Computed values

Calculations on the (10-11) face of hexagonal close-packed rhodium metal (8.2 Å film) with RPBE yield a density of states within about 0.2 eV of the Fermi level of 1.753 states/eV per atom.
Calculations on the (10-10) face of InAlO3 (indium aluminum oxide) (P6_3/mmc, hexagonal) (8.5 Å film) with DFT (PBEsol) yield a theoretical smallest direct gap of 1.556 eV.
Calculations on PbZnO2 (P4/nmm) with DFT (PBEsol) yield a lattice constant a of 3.974 Å and a lattice constant c of 8.885 Å.
With DFT (PBEsol), we obtain for Cu2GaScO4 (copper gallium scandium oxide) (P-3m1, trigonal) a theoretical widest gap near the Fermi level of 1.049 eV and a theoretical gap between filled and empty levels of 1.049 eV.